First-principles data

Q: What does rev-vdW-DF2 give for Nb4C3N [Fmm2] (remark: doubtful: it includes the strain energy of another functional's geometry)?
A: The ΔH_mix relative to NbN (P-6m2) and NbC (P-6m2) is -19.98 meV/atom.

Q: What does RPA@r²SCAN give for Nb4CN3 [Fmm2]?
A: The ΔH_mix relative to NbN (P-6m2) and NbC (P-6m2) is -18.32 meV/atom.